{"compound": "SnGeSb4S8", "space_group": "Cm", "method": "HSE06@PBE", "computed E_gap [eV]": 0.68}
{"compound": "ZnO", "system": "nanosheet", "method": "DFT-HSE06", "computed E_gap [eV]": 2.24}
{"compound": "GeSiO4", "space_group": "Fmmm", "system": "at a pressure of 4 GPa", "method": "GLLB-SC", "computed E_gap [eV]": 7.77}
{"compound": "CuAl5Se8", "space_group": "F-43m", "method": "DFT-HSE06", "computed E_gap [eV]": 1.63}
{"compound": "Li18Sn5Si3", "space_group": "P3m1", "method": "DFT-PBE", "computed E_gap [eV]": 0.00}
{"compound": "rock-salt LiCl", "space_group": "Fm-3m", "method": "GW (G₀W₀@LDA)", "computed E_gap [eV]": 9.22, "observed": "band gap = 9.4 eV (NaCl structure)"}
{"compound": "SnCl4", "space_group": "C2/c", "method": "DFT-HSE06", "computed E_gap [eV]": 3.53}
{"compound": "CaTiO3", "space_group": "P4mm", "method": "DFT-HSE06", "computed E_gap [eV]": 3.87, "observed": "CaTiO3 (Pnma): band gap = 3.5 eV (powder)"}
{"compound": "RuBr3", "space_group": "P6_3/mcm", "system": "(0001) biaxial strain, ε = -1.2%", "method": "r²SCAN+D3(BJ)", "computed E_gap [eV]": 0.00}
{"compound": "Ti2S3Se", "space_group": "P3m1", "method": "r²SCAN+rVV10", "computed E_gap [eV]": 0.00}
{"compound": "LaScBiAlO6", "space_group": "R3", "method": "PBE0", "computed E_gap [eV]": 4.25}
{"compound": "α-quartz-type AlPO4", "system": "(0001) biaxial strain, ε = -0.8%", "method": "DFT-PBEsol", "computed E_gap [eV]": 5.69, "observed": "unstrained AlPO4 (phase not stated): optical gap = 8.1 eV"}
{"compound": "MgSnSiO5", "space_group": "Amm2", "system": "+2.4% uniaxial strain along [001]", "method": "DFT-r2SCAN", "computed E_gap [eV]": 2.84}
{"compound": "GaTe", "system": "nanosheet", "method": "HSEsol", "computed E_gap [eV]": 2.17}
{"compound": "4H-SiC", "method": "DFT-PBEsol", "computed E_gap [eV]": 2.11, "observed": "band gap = 3.3 eV (4H, indirect)"}
{"compound": "K2LuAgI6", "space_group": "Fm-3m", "method": "PBE0@PBE", "computed E_gap [eV]": 3.95}